Relaxed structures from a DFT study of the ligand transfer F* + Al(C2H5)3 → C2H5* + AlF(C2H5)2, which hands C2H5 to a top Al atom (originally bonded to 4 F and 2 O) on amorphous AlOF

They can include metastable forms and reference structures, such as a clean host or a free molecule. Learned potentials proposed many of the starting structures, and made any amorphous part.

A slab (Al37C6F36H15O36), relaxed in r2SCAN+rVV10 with the first 50 atoms held:
130
Lattice="11.8 0 0 0 11.8 0 0 0 30" pbc="T T F"
F 10.697 7.894 6
F 9.956 0.698 6.312
F 0.081 10.541 6.388
F 7.578 2.884 6.626
F 10.168 3.12 6.922
Al 11.182 9.065 7.038
F 0.736 4.896 7.112
F 4.406 11.67 7.09
F 0.494 1.266 7.216
F 5.581 4.692 7.21
Al 8.903 1.732 7.39
Al 10.992 11.716 7.613
F 3.149 5.864 7.743
O 7.801 0.434 7.751
O 10.007 10.14 7.834
Al 11.315 3.894 7.93
F 7.989 8.231 7.868
F 2.638 10.022 7.952
Al 6.657 3.512 8.078
O 0.449 8.503 8.326
O 5.63 2.116 8.474
Al 1.987 4.706 8.517
Al 3.735 11.307 8.586
O 10.121 1.186 8.706
Al 4.669 5.369 8.722
Al 6.506 0.613 8.793
F 8.25 3.054 8.789
O 0.904 3.211 8.783
F 10.396 4.955 8.819
Al 1.187 1.349 8.881
O 0.516 11.398 8.9
O 2.969 1.115 9.017
O 3.532 3.892 8.958
O 5.281 7.063 9.12
Al 8.951 9.459 9.069
Al 6.886 7.761 9.151
Al 1.305 9.852 9.228
F 1.041 6.029 9.378
O 5.343 11.234 9.398
Al 4.187 2.355 9.492
O 6.14 4.533 9.494
Al 11.675 7.544 9.806
O 9.956 8.141 9.762
O 7.263 9.385 9.835
O 7.86 6.577 10.014
F 2.766 10.49 10.148
Al 9.255 0.782 10.188
F 3.42 5.972 10.242
F 9.342 10.8 10.253
O 7.462 0.971 10.381
F 0.778 1.449 10.599
O 0.742 8.89 10.711
Al 5.927 10.289 10.815
Al 6.995 5.262 10.9
Al 4.437 7.226 10.892
O 4.889 8.909 11.005
O 4.974 2.046 11.063
Al 9.28 7.045 11.059
O 11 6.37 11.159
Al 6.715 2.141 11.514
F 2.431 3.459 11.513
O 10.028 1.202 11.644
O 7.49 3.703 11.719
O 5.579 6.073 11.687
F 0.006 3.478 11.762
O 4.721 11.151 12.002
F 2.705 1.113 12.061
Al 1.179 2.131 12.145
O 3.219 7.784 12.223
Al 11.631 5.16 12.253
O 8.25 5.954 12.297
Al 3.751 9.599 12.288
O 9.205 8.2 12.435
Al 0.64 9.361 12.392
F 6.949 9.906 12.398
Al 4.507 1.055 12.577
O 2.118 10.233 12.845
O 1.421 5.411 12.95
O 10.985 10.249 12.918
Al 10.603 0.272 12.95
O 6.357 1.274 13.047
Al 2.842 4.15 13.123
O 0.508 0.796 13.165
F 10.257 4.672 13.209
F 4.111 2.89 13.33
Al 8.318 4.425 13.279
F 0.697 7.867 13.25
Al 9.298 9.728 13.339
Al 5.441 6.002 13.433
Al 2.379 6.857 13.481
O 8.962 11.496 13.624
F 1.661 2.963 13.731
O 3.776 5.538 13.679
Al 8.189 7.258 13.662
F 6.538 4.741 13.925
O 6.369 7.437 13.878
F 4.693 9.361 13.87
Al 1.889 11.664 13.887
F 8.498 2.915 14.026
Al 6.457 9.244 14.039
F 3.553 0.471 14.122
Al 7.481 0.529 14.166
O 8.195 8.932 14.497
H 10.353 1.808 14.737
F 8.658 5.912 14.673
F 6.498 10.911 14.695
F 2.506 7.485 15.012
F 1.381 11.198 15.381
H 0.062 1.793 15.648
H 5.558 2.879 15.59
F 7.639 1.151 15.722
C 10.786 1.626 15.74
H 10.655 0.568 15.994
H 10.227 3.596 16.395
H 7.297 4.51 16.489
C 5.512 3.284 16.606
H 4.794 4.115 16.583
C 10.106 2.563 16.746
C 6.901 3.7 17.114
Al 8.206 2.212 17.231
H 5.07 2.507 17.235
H 8.455 10.884 17.332
H 10.682 2.51 17.679
H 6.793 4.146 18.112
C 8.729 11.321 18.3
H 9.806 11.514 18.263
C 7.936 0.805 18.588
H 6.869 0.562 18.675
H 8.573 10.539 19.049
H 8.216 1.182 19.58

A slab (Al37C6F36H15O36), relaxed in r2SCAN+rVV10 with the first 50 atoms held:
130
Lattice="11.8 0 0 0 11.8 0 0 0 30" pbc="T T F"
F 10.697 7.894 6
F 9.956 0.698 6.312
F 0.081 10.541 6.388
F 7.578 2.884 6.626
F 10.168 3.12 6.922
Al 11.182 9.065 7.038
F 0.736 4.896 7.112
F 4.406 11.67 7.09
F 0.494 1.266 7.216
F 5.581 4.692 7.21
Al 8.903 1.732 7.39
Al 10.992 11.716 7.613
F 3.149 5.864 7.743
O 7.801 0.434 7.751
O 10.007 10.14 7.834
Al 11.315 3.894 7.93
F 7.989 8.231 7.868
F 2.638 10.022 7.952
Al 6.657 3.512 8.078
O 0.449 8.503 8.326
O 5.63 2.116 8.474
Al 1.987 4.706 8.517
Al 3.735 11.307 8.586
O 10.121 1.186 8.706
Al 4.669 5.369 8.722
Al 6.506 0.613 8.793
F 8.25 3.054 8.789
O 0.904 3.211 8.783
F 10.396 4.955 8.819
Al 1.187 1.349 8.881
O 0.516 11.398 8.9
O 2.969 1.115 9.017
O 3.532 3.892 8.958
O 5.281 7.063 9.12
Al 8.951 9.459 9.069
Al 6.886 7.761 9.151
Al 1.305 9.852 9.228
F 1.041 6.029 9.378
O 5.343 11.234 9.398
Al 4.187 2.355 9.492
O 6.14 4.533 9.494
Al 11.675 7.544 9.806
O 9.956 8.141 9.762
O 7.263 9.385 9.835
O 7.86 6.577 10.014
F 2.766 10.49 10.148
Al 9.255 0.782 10.188
F 3.42 5.972 10.242
F 9.342 10.8 10.253
O 7.462 0.971 10.381
F 0.75 1.451 10.583
O 0.722 8.902 10.713
Al 5.921 10.286 10.81
Al 6.994 5.261 10.9
Al 4.433 7.228 10.884
O 4.875 8.912 10.986
O 4.981 2.056 11.054
Al 9.278 7.049 11.055
O 10.993 6.37 11.152
Al 6.717 2.14 11.514
F 2.425 3.482 11.474
O 10.012 1.178 11.676
O 7.487 3.705 11.735
O 5.575 6.073 11.68
F 11.799 3.477 11.75
F 2.724 1.142 11.988
O 4.71 11.151 11.997
Al 1.184 2.126 12.117
Al 11.624 5.157 12.238
O 3.208 7.782 12.204
O 8.238 5.961 12.299
Al 3.729 9.599 12.261
O 9.197 8.203 12.43
Al 0.6 9.383 12.395
F 6.911 9.883 12.396
Al 4.485 1.062 12.545
O 2.104 10.226 12.827
O 1.412 5.423 12.929
O 6.32 1.279 13.044
O 10.964 10.272 12.973
Al 10.58 0.331 13.066
O 0.545 0.791 13.133
Al 2.834 4.168 13.081
F 10.255 4.686 13.207
F 0.684 7.879 13.242
F 4.101 2.91 13.312
Al 8.308 4.445 13.288
Al 9.272 9.736 13.323
Al 5.426 5.996 13.422
Al 2.359 6.871 13.465
O 8.86 11.47 13.577
F 1.659 2.984 13.688
O 3.761 5.547 13.669
Al 8.178 7.264 13.658
F 4.661 9.336 13.848
F 6.515 4.741 13.943
O 6.353 7.422 13.881
Al 1.869 11.637 13.883
Al 6.423 9.218 14.03
F 3.511 0.492 14.094
Al 7.395 0.462 14.141
F 8.498 2.982 14.1
O 8.168 8.93 14.487
H 10.155 1.71 14.554
F 8.642 5.919 14.677
F 6.418 10.875 14.709
F 2.486 7.479 15.005
H 10.745 0.102 15.286
F 1.384 11.112 15.369
C 10.52 1.169 15.452
H 0.843 1.824 15.486
F 7.529 1.143 15.698
C 11.723 1.888 16.063
H 11.495 2.948 16.203
Al 9.039 1.299 16.829
H 9.133 3.858 16.896
H 0.146 1.47 17.047
H 8.565 10.63 17.272
C 8.836 3.086 17.618
H 11.052 10.878 17.717
H 7.765 3.262 17.79
C 8.942 11.45 17.901
C 10.299 11.037 18.495
H 8.205 11.549 18.707
H 10.675 3.181 18.806
C 9.595 3.292 18.938
H 10.244 10.112 19.076
H 10.695 0.007 19.164
H 9.429 4.283 19.371
H 9.293 2.559 19.69

A slab (Al37C6F36H15O36), relaxed in r2SCAN+rVV10 with the first 50 atoms held:
130
Lattice="11.8 0 0 0 11.8 0 0 0 30" pbc="T T F"
F 10.697 7.894 6
F 9.956 0.698 6.312
F 0.081 10.541 6.388
F 7.578 2.884 6.626
F 10.168 3.12 6.922
Al 11.182 9.065 7.038
F 0.736 4.896 7.112
F 4.406 11.67 7.09
F 0.494 1.266 7.216
F 5.581 4.692 7.21
Al 8.903 1.732 7.39
Al 10.992 11.716 7.613
F 3.149 5.864 7.743
O 7.801 0.434 7.751
O 10.007 10.14 7.834
Al 11.315 3.894 7.93
F 7.989 8.231 7.868
F 2.638 10.022 7.952
Al 6.657 3.512 8.078
O 0.449 8.503 8.326
O 5.63 2.116 8.474
Al 1.987 4.706 8.517
Al 3.735 11.307 8.586
O 10.121 1.186 8.706
Al 4.669 5.369 8.722
Al 6.506 0.613 8.793
F 8.25 3.054 8.789
O 0.904 3.211 8.783
F 10.396 4.955 8.819
Al 1.187 1.349 8.881
O 0.516 11.398 8.9
O 2.969 1.115 9.017
O 3.532 3.892 8.958
O 5.281 7.063 9.12
Al 8.951 9.459 9.069
Al 6.886 7.761 9.151
Al 1.305 9.852 9.228
F 1.041 6.029 9.378
O 5.343 11.234 9.398
Al 4.187 2.355 9.492
O 6.14 4.533 9.494
Al 11.675 7.544 9.806
O 9.956 8.141 9.762
O 7.263 9.385 9.835
O 7.86 6.577 10.014
F 2.766 10.49 10.148
Al 9.255 0.782 10.188
F 3.42 5.972 10.242
F 9.342 10.8 10.253
O 7.462 0.971 10.381
F 0.749 1.451 10.582
O 0.721 8.903 10.714
Al 5.92 10.285 10.81
Al 6.994 5.261 10.9
Al 4.433 7.228 10.884
O 4.873 8.912 10.984
O 4.981 2.056 11.054
Al 9.278 7.049 11.055
O 10.993 6.371 11.151
Al 6.717 2.14 11.514
F 2.424 3.481 11.474
O 10.011 1.178 11.676
F 11.798 3.478 11.749
O 7.487 3.703 11.736
O 5.575 6.072 11.68
F 2.722 1.14 11.989
O 4.71 11.151 11.996
Al 1.183 2.127 12.116
Al 11.625 5.158 12.237
O 3.207 7.783 12.203
O 8.237 5.961 12.299
Al 3.728 9.599 12.26
O 9.197 8.202 12.429
Al 0.6 9.384 12.395
F 6.909 9.878 12.396
Al 4.484 1.063 12.545
O 2.103 10.229 12.825
O 1.412 5.424 12.927
O 6.319 1.28 13.045
O 10.963 10.272 12.973
Al 10.578 0.33 13.068
O 0.543 0.794 13.134
Al 2.833 4.169 13.08
F 10.257 4.689 13.207
F 0.683 7.88 13.242
F 4.1 2.911 13.31
Al 8.31 4.445 13.289
Al 9.271 9.735 13.322
Al 5.425 5.995 13.422
Al 2.359 6.872 13.465
O 8.854 11.467 13.571
F 1.659 2.985 13.688
O 3.76 5.547 13.668
Al 8.177 7.263 13.657
F 4.658 9.335 13.847
F 6.514 4.74 13.943
O 6.352 7.42 13.881
Al 1.87 11.64 13.881
Al 6.421 9.215 14.029
F 3.513 0.493 14.093
Al 7.391 0.458 14.14
F 8.506 2.987 14.108
O 8.166 8.929 14.486
H 10.129 1.692 14.589
F 8.641 5.919 14.677
F 6.413 10.873 14.707
F 2.485 7.479 15.005
H 10.773 0.07 15.243
F 1.387 11.114 15.366
C 10.519 1.122 15.458
H 0.808 1.876 15.467
F 7.537 1.135 15.698
C 11.713 1.843 16.084
H 11.442 2.873 16.327
Al 9.043 1.11 16.848
H 0.195 1.351 17.018
H 8.44 10.432 16.99
H 9.076 3.644 17.199
H 10.972 10.497 17.295
C 8.908 11.136 17.694
C 8.853 2.788 17.849
H 7.792 2.901 18.108
C 10.269 10.567 18.131
H 10.189 9.565 18.562
H 8.231 11.165 18.556
H 10.763 2.825 18.924
H 10.745 11.199 18.885
C 9.691 2.877 19.133
H 9.521 3.806 19.685
H 9.464 2.054 19.816

A slab (Al36C2F35H5O36), relaxed in r2SCAN+rVV10 with the first 50 atoms held:
114
Lattice="11.8 0 0 0 11.8 0 0 0 30" pbc="T T F"
F 10.697 7.894 6
F 9.956 0.698 6.312
F 0.081 10.541 6.388
F 7.578 2.884 6.626
F 10.168 3.12 6.922
Al 11.182 9.065 7.038
F 0.736 4.896 7.112
F 4.406 11.67 7.09
F 0.494 1.266 7.216
F 5.581 4.692 7.21
Al 8.903 1.732 7.39
Al 10.992 11.716 7.613
F 3.149 5.864 7.743
O 7.801 0.434 7.751
O 10.007 10.14 7.834
Al 11.315 3.894 7.93
F 7.989 8.231 7.868
F 2.638 10.022 7.952
Al 6.657 3.512 8.078
O 0.449 8.503 8.326
O 5.63 2.116 8.474
Al 1.987 4.706 8.517
Al 3.735 11.307 8.586
O 10.121 1.186 8.706
Al 4.669 5.369 8.722
Al 6.506 0.613 8.793
F 8.25 3.054 8.789
O 0.904 3.211 8.783
F 10.396 4.955 8.819
Al 1.187 1.349 8.881
O 0.516 11.398 8.9
O 2.969 1.115 9.017
O 3.532 3.892 8.958
O 5.281 7.063 9.12
Al 8.951 9.459 9.069
Al 6.886 7.761 9.151
Al 1.305 9.852 9.228
F 1.041 6.029 9.378
O 5.343 11.234 9.398
Al 4.187 2.355 9.492
O 6.14 4.533 9.494
Al 11.675 7.544 9.806
O 9.956 8.141 9.762
O 7.263 9.385 9.835
O 7.86 6.577 10.014
F 2.766 10.49 10.148
Al 9.255 0.782 10.188
F 3.42 5.972 10.242
F 9.342 10.8 10.253
O 7.462 0.971 10.381
F 0.78 1.456 10.603
O 0.737 8.898 10.707
Al 5.917 10.289 10.808
Al 7 5.256 10.914
Al 4.434 7.229 10.885
O 4.87 8.916 10.981
O 4.968 2.04 11.074
O 11.012 6.397 11.132
Al 9.281 7.049 11.06
Al 6.709 2.11 11.533
F 2.435 3.449 11.506
O 10.02 1.255 11.627
O 5.579 6.069 11.682
F 0.001 3.516 11.757
O 7.494 3.672 11.758
O 4.692 11.16 11.99
F 2.671 1.114 12.108
Al 1.15 2.161 12.15
Al 11.68 5.218 12.226
O 3.194 7.793 12.187
Al 3.711 9.612 12.246
O 8.253 5.946 12.346
O 9.169 8.235 12.39
Al 0.616 9.369 12.387
F 6.9 9.934 12.367
Al 4.498 1.052 12.593
O 2.087 10.255 12.832
Al 10.571 0.287 12.912
O 1.47 5.433 12.909
O 10.961 10.272 12.885
O 6.358 1.262 13.075
Al 2.858 4.166 13.105
O 0.462 0.839 13.18
F 10.357 4.861 13.232
F 0.688 7.876 13.245
F 4.113 2.897 13.34
Al 8.354 4.385 13.279
Al 9.261 9.757 13.283
Al 5.457 6.008 13.43
Al 2.397 6.876 13.47
O 8.907 11.506 13.543
F 1.659 2.997 13.729
O 3.793 5.55 13.682
Al 8.194 7.328 13.666
F 4.625 9.317 13.817
O 6.358 7.451 13.859
Al 1.872 11.699 13.861
F 6.553 4.788 13.981
Al 6.393 9.234 13.995
F 3.553 0.469 14.135
Al 7.395 0.396 14.22
O 8.135 9.028 14.438
H 9.949 1.525 14.562
H 10.962 2.976 14.638
F 6.319 10.859 14.678
F 8.846 6.336 14.841
C 8.818 3.371 14.872
C 10.064 2.511 15.041
F 2.511 7.499 15.003
H 7.955 2.882 15.315
F 1.342 11.267 15.36
H 8.966 4.248 15.514
F 7.626 0.931 15.759
H 10.255 2.26 16.087

A slab (Al37C6F36H15O36), relaxed in r2SCAN+rVV10 with the first 50 atoms held:
130
Lattice="11.8 0 0 0 11.8 0 0 0 27.5" pbc="T T F"
F 10.697 7.894 6
F 9.956 0.698 6.312
F 0.081 10.541 6.388
F 7.578 2.884 6.626
F 10.168 3.12 6.922
Al 11.182 9.065 7.038
F 0.736 4.896 7.112
F 4.406 11.67 7.09
F 0.494 1.266 7.216
F 5.581 4.692 7.21
Al 8.903 1.732 7.39
Al 10.992 11.716 7.613
F 3.149 5.864 7.743
O 7.801 0.434 7.751
O 10.007 10.14 7.834
Al 11.315 3.894 7.93
F 7.989 8.231 7.868
F 2.638 10.022 7.952
Al 6.657 3.512 8.078
O 0.449 8.503 8.326
O 5.63 2.116 8.474
Al 1.987 4.706 8.517
Al 3.735 11.307 8.586
O 10.121 1.186 8.706
Al 4.669 5.369 8.722
Al 6.506 0.613 8.793
F 8.25 3.054 8.789
O 0.904 3.211 8.783
F 10.396 4.955 8.819
Al 1.187 1.349 8.881
O 0.516 11.398 8.9
O 2.969 1.115 9.017
O 3.532 3.892 8.958
O 5.281 7.063 9.12
Al 8.951 9.459 9.069
Al 6.886 7.761 9.151
Al 1.305 9.852 9.228
F 1.041 6.029 9.378
O 5.343 11.234 9.398
Al 4.187 2.355 9.492
O 6.14 4.533 9.494
Al 11.675 7.544 9.806
O 9.956 8.141 9.762
O 7.263 9.385 9.835
O 7.86 6.577 10.014
F 2.766 10.49 10.148
Al 9.255 0.782 10.188
F 3.42 5.972 10.242
F 9.342 10.8 10.253
O 7.462 0.971 10.381
F 0.741 1.533 10.625
O 0.738 8.896 10.705
Al 5.992 10.324 10.849
Al 6.971 5.258 10.881
Al 4.458 7.239 10.91
Al 9.295 7.048 11.033
O 4.917 2.007 11.074
O 10.998 6.398 11.135
O 5.008 8.9 11.113
Al 6.655 2.067 11.506
F 2.322 3.429 11.53
O 9.993 1.254 11.636
O 7.383 3.657 11.706
O 5.579 6.032 11.701
F 11.643 3.644 12.012
O 4.726 11.147 12.043
F 7.323 10.395 12.14
F 2.587 1.096 12.218
Al 1.023 2.23 12.202
O 3.255 7.803 12.227
O 9.037 8.239 12.304
Al 3.784 9.602 12.35
Al 11.674 5.406 12.408
O 8.286 5.884 12.449
Al 0.566 9.413 12.374
Al 4.483 1.044 12.627
O 10.829 10.273 12.742
O 2.08 10.264 12.832
Al 10.531 0.27 12.924
O 1.545 5.487 12.867
Al 8.971 9.884 13.032
O 6.328 1.287 13.071
Al 2.828 4.178 13.111
O 0.385 0.878 13.224
Al 8.128 4.273 13.22
F 0.714 7.912 13.232
F 4.083 2.909 13.313
Al 5.432 5.968 13.451
Al 2.424 6.906 13.496
Al 8.125 7.372 13.594
O 3.791 5.529 13.738
F 10.685 5.649 13.726
O 8.94 11.61 13.699
F 1.627 3.038 13.78
H 10.299 3.233 13.848
Al 1.887 11.761 13.803
O 6.311 7.394 13.892
F 6.52 4.683 14.01
F 4.644 9.334 13.979
Al 7.359 0.445 14.248
F 3.601 0.469 14.162
H 9 2.185 14.298
C 9.32 3.227 14.331
O 8.062 9.063 14.333
Al 6.296 9.078 14.622
F 6.358 10.88 14.772
F 2.533 7.533 15.027
F 8.434 6.61 15.178
F 1.389 11.343 15.323
F 7.456 1.295 15.66
C 9.464 3.638 15.803
H 9.897 4.634 15.885
H 10.118 2.945 16.336
H 8.503 3.627 16.316
F 6.368 8.496 16.275
H 4.49 6.402 16.373
H 6.518 4.823 16.534
H 10.698 7.005 16.816
Al 7.576 7.138 16.771
C 6.384 5.66 17.229
C 4.892 6.023 17.317
H 9.197 8.993 17.278
H 4.279 5.164 17.601
C 8.998 8.023 17.749
C 10.299 7.205 17.814
H 4.708 6.807 18.055
H 6.713 5.258 18.196
H 10.146 6.236 18.298
H 11.083 7.722 18.373
H 8.659 8.263 18.765

A slab (Al37C6F36H15O36), relaxed in r2SCAN+rVV10 with the first 50 atoms held:
130
Lattice="11.8 0 0 0 11.8 0 0 0 27.5" pbc="T T F"
F 10.697 7.894 6
F 9.956 0.698 6.312
F 0.081 10.541 6.388
F 7.578 2.884 6.626
F 10.168 3.12 6.922
Al 11.182 9.065 7.038
F 0.736 4.896 7.112
F 4.406 11.67 7.09
F 0.494 1.266 7.216
F 5.581 4.692 7.21
Al 8.903 1.732 7.39
Al 10.992 11.716 7.613
F 3.149 5.864 7.743
O 7.801 0.434 7.751
O 10.007 10.14 7.834
Al 11.315 3.894 7.93
F 7.989 8.231 7.868
F 2.638 10.022 7.952
Al 6.657 3.512 8.078
O 0.449 8.503 8.326
O 5.63 2.116 8.474
Al 1.987 4.706 8.517
Al 3.735 11.307 8.586
O 10.121 1.186 8.706
Al 4.669 5.369 8.722
Al 6.506 0.613 8.793
F 8.25 3.054 8.789
O 0.904 3.211 8.783
F 10.396 4.955 8.819
Al 1.187 1.349 8.881
O 0.516 11.398 8.9
O 2.969 1.115 9.017
O 3.532 3.892 8.958
O 5.281 7.063 9.12
Al 8.951 9.459 9.069
Al 6.886 7.761 9.151
Al 1.305 9.852 9.228
F 1.041 6.029 9.378
O 5.343 11.234 9.398
Al 4.187 2.355 9.492
O 6.14 4.533 9.494
Al 11.675 7.544 9.806
O 9.956 8.141 9.762
O 7.263 9.385 9.835
O 7.86 6.577 10.014
F 2.766 10.49 10.148
Al 9.255 0.782 10.188
F 3.42 5.972 10.242
F 9.342 10.8 10.253
O 7.462 0.971 10.381
F 0.766 1.447 10.609
O 0.749 8.883 10.701
Al 6.992 5.26 10.923
Al 4.456 7.24 10.902
Al 6.009 10.323 10.852
Al 9.262 7.052 11.048
O 4.948 2.036 11.075
O 10.981 6.382 11.149
O 5.025 8.893 11.144
Al 6.698 2.145 11.509
F 2.381 3.428 11.517
O 10.002 1.219 11.651
O 5.567 6.067 11.714
F 11.745 3.487 11.786
O 7.472 3.698 11.766
O 4.742 11.144 12.037
F 2.645 1.087 12.144
F 7.413 10.371 12.104
Al 1.115 2.139 12.161
Al 11.611 5.189 12.246
O 3.213 7.796 12.203
O 8.19 5.957 12.325
Al 3.787 9.591 12.347
O 9.081 8.213 12.371
Al 0.579 9.384 12.368
Al 4.51 1.048 12.598
O 10.854 10.233 12.748
O 2.085 10.236 12.848
Al 10.583 0.213 12.898
O 1.406 5.426 12.917
O 6.337 1.346 13.081
Al 2.799 4.158 13.11
Al 8.987 9.842 13.077
O 0.438 0.815 13.209
F 0.678 7.887 13.232
F 4.062 2.899 13.346
F 10.281 4.796 13.268
Al 8.289 4.477 13.364
Al 5.39 5.993 13.456
Al 2.347 6.879 13.454
H 8.735 2.138 13.575
Al 8.088 7.331 13.627
F 1.607 2.986 13.744
O 3.727 5.538 13.686
O 9.01 11.576 13.733
Al 1.89 11.694 13.854
F 6.465 4.734 13.986
O 6.271 7.396 14.036
F 4.584 9.31 13.99
F 3.576 0.461 14.142
Al 7.455 0.51 14.167
F 6.354 10.91 14.3
C 8.588 2.823 14.427
O 8.062 9.009 14.394
Al 6.277 9.127 14.593
F 8.604 6.043 14.704
H 7.613 2.671 14.912
H 10.708 2.82 14.907
F 2.465 7.477 15.003
C 9.747 2.71 15.416
F 1.386 11.3 15.378
F 7.37 0.47 15.95
H 9.768 1.76 15.958
H 9.698 3.506 16.161
H 9.744 9.447 16.334
F 6.206 9.509 16.317
H 10.026 11.179 16.379
H 4.426 0.937 16.528
H 3.853 11.092 16.744
C 9.882 10.295 17.007
Al 6.945 10.963 17.238
C 4.193 0.18 17.282
H 10.819 10.14 17.547
H 3.332 0.547 17.847
C 8.683 10.455 17.954
C 5.405 11.681 18.178
H 8.559 9.538 18.544
H 5.705 0.789 18.717
H 8.917 11.226 18.702
H 5.115 10.971 18.962

A slab (Al36C2F35H5O36), relaxed in r2SCAN+rVV10 with the first 50 atoms held:
114
Lattice="11.8 0 0 0 11.8 0 0 0 27.5" pbc="T T F"
F 10.697 7.894 6
F 9.956 0.698 6.312
F 0.081 10.541 6.388
F 7.578 2.884 6.626
F 10.168 3.12 6.922
Al 11.182 9.065 7.038
F 0.736 4.896 7.112
F 4.406 11.67 7.09
F 0.494 1.266 7.216
F 5.581 4.692 7.21
Al 8.903 1.732 7.39
Al 10.992 11.716 7.613
F 3.149 5.864 7.743
O 7.801 0.434 7.751
O 10.007 10.14 7.834
Al 11.315 3.894 7.93
F 7.989 8.231 7.868
F 2.638 10.022 7.952
Al 6.657 3.512 8.078
O 0.449 8.503 8.326
O 5.63 2.116 8.474
Al 1.987 4.706 8.517
Al 3.735 11.307 8.586
O 10.121 1.186 8.706
Al 4.669 5.369 8.722
Al 6.506 0.613 8.793
F 8.25 3.054 8.789
O 0.904 3.211 8.783
F 10.396 4.955 8.819
Al 1.187 1.349 8.881
O 0.516 11.398 8.9
O 2.969 1.115 9.017
O 3.532 3.892 8.958
O 5.281 7.063 9.12
Al 8.951 9.459 9.069
Al 6.886 7.761 9.151
Al 1.305 9.852 9.228
F 1.041 6.029 9.378
O 5.343 11.234 9.398
Al 4.187 2.355 9.492
O 6.14 4.533 9.494
Al 11.675 7.544 9.806
O 9.956 8.141 9.762
O 7.263 9.385 9.835
O 7.86 6.577 10.014
F 2.766 10.49 10.148
Al 9.255 0.782 10.188
F 3.42 5.972 10.242
F 9.342 10.8 10.253
O 7.462 0.971 10.381
F 0.75 1.444 10.601
O 0.779 8.865 10.708
Al 5.941 10.304 10.811
Al 7.01 5.243 10.923
Al 4.47 7.208 10.925
O 4.943 2.033 11.06
O 11.011 6.377 11.139
Al 9.281 7.029 11.054
O 5.015 8.868 11.136
Al 6.683 2.153 11.488
F 2.411 3.399 11.506
O 10.025 1.127 11.663
O 7.479 3.677 11.746
O 5.581 6.029 11.716
F 11.77 3.463 11.804
O 4.72 11.126 12.044
F 2.668 1.066 12.072
Al 1.142 2.102 12.159
Al 11.666 5.182 12.238
F 7.194 10.517 12.175
O 8.238 5.916 12.306
O 3.273 7.752 12.277
O 9.153 8.175 12.427
Al 0.74 9.284 12.401
Al 3.874 9.538 12.443
Al 4.467 1.038 12.569
Al 10.644 0.121 12.885
O 1.469 5.377 12.905
O 11.06 10.126 12.931
O 2.181 10.174 12.914
O 6.343 1.236 13
Al 2.838 4.104 13.105
O 0.485 0.753 13.19
F 0.737 7.788 13.249
F 4.101 2.833 13.327
F 10.363 4.859 13.286
Al 8.332 4.426 13.385
Al 9.384 9.591 13.435
Al 5.435 5.935 13.466
Al 2.417 6.797 13.506
Al 7.348 11.719 13.494
H 8.822 2.04 13.582
Al 8.115 7.239 13.64
F 1.652 2.928 13.735
O 3.776 5.464 13.71
O 9.07 11.362 13.667
Al 1.889 11.623 13.913
F 6.495 4.658 13.964
O 6.341 7.33 13.996
F 4.778 9.324 13.989
F 3.536 0.46 14.142
C 8.727 2.783 14.386
O 8.195 8.855 14.541
H 10.881 2.867 14.746
F 8.615 5.93 14.693
F 6.564 10.841 14.744
H 7.818 2.526 14.947
Al 6.364 8.945 14.869
F 2.501 7.41 15.044
C 9.953 2.697 15.298
F 1.325 11.219 15.406
H 10.042 1.727 15.799
H 9.918 3.455 16.082
F 5.972 8.795 16.453
